DFT results

Crystal	Theory	Remark	Result
GaSb, doped with 10^18.85 cm⁻³ Be, grown at 700 °C with anion share 1	VASP (PBEsol)	in holes, at the solubility limit	common logarithm of the doping limit per cubic centimetre 20.56
MoS2: monolayer MoS2 with 1 Mo, 1 N and 2 O added, and 2 S removed, structure db57da	DFT (r2SCAN)	-	energy referenced to the starting point -0.63 eV